PrAs2 (P21/c)
functional: r²SCAN shifted to the HSE06 gap
remark: 4f levels left out
computed offset of the absorption onset above the band gap: 0.82 eV
optical absorption edge at 10 μm⁻¹ (direct transitions only): 1.42 eV
optical absorption coefficient for vertical transitions at a wavelength of 589 nm: 35 per μm
ideal solar cell efficiency η (thickness L = 0.5 μm, direct absorption): 2.4 %

BaCr$_{10}$S$_{16}$ (P$\bar{1}$)
functional: r²SCAN
44 component of the elastic stiffness tensor in Voigt notation: 36.0 GPa
55 component of the elastic stiffness tensor in Voigt notation: 37.2 GPa
66 component of the elastic stiffness tensor in Voigt notation: 42.5 GPa
14 component of the elastic stiffness tensor in Voigt notation: -6.4 GPa
15 component of the elastic stiffness tensor in Voigt notation: 0.0 GPa
16 component of the elastic stiffness tensor in Voigt notation: 0.0 GPa

Tl$_3$MnCr$_3$Se$_8$ (R$\bar{3}$m)
functional: r²SCAN
manganese site moment: 3.59 Bohr magnetons
chromium site moment: 2.95 Bohr magnetons

NaFeP2O7 (P21/c)
functional: r²SCAN+U
m$_e$* (DOS): 35 m₀
N$_C$ (300 K): 5.1e+21 cm⁻³
CB1–CB2 separation within the CBM spin channel: 0.00 eV
hole mass: 4.9 m₀
effective hole mass for density of states calculations: 8.5 m₀
effective density of states for holes at room temperature: 6.2e+20 cm⁻³

ordered Sn$_{0.2}$Ge$_{0.8}$Se (C2/m)
functional: r²SCAN
mean atoms-in-molecules (AIM) basin volume for Sn: 22.4 Å³
mean atoms-in-molecules (AIM) basin volume for Ge: 18.5 Å³
mean atoms-in-molecules (AIM) basin volume for Se: 27.3 Å³

Zr$_2$CuAl$_3$ (Cm)
functional: r²SCAN
closest Cu–Al contact distance: 2.43 Å
minimum Al–Al interatomic distance: 2.56 Å
closest Zr–Al contact distance: 2.90 Å

Ag$_{12}$Zn$_3$Sn (P4/mmm)
functional: r²SCAN
11 component of the elastic stiffness tensor in Voigt notation: 117 GPa
12 component of the elastic stiffness tensor in Voigt notation: 91.7 GPa
13 component of the elastic stiffness tensor in Voigt notation: 91.5 GPa
33 component of the elastic stiffness tensor in Voigt notation: 113 GPa
44 component of the elastic stiffness tensor in Voigt notation: 44.7 GPa
66 component of the elastic stiffness tensor in Voigt notation: 38.3 GPa

Rb$_2$PdF$_4$ (P4/mmm)
functional: r²SCAN
effective mass of electrons: 4.90 m₀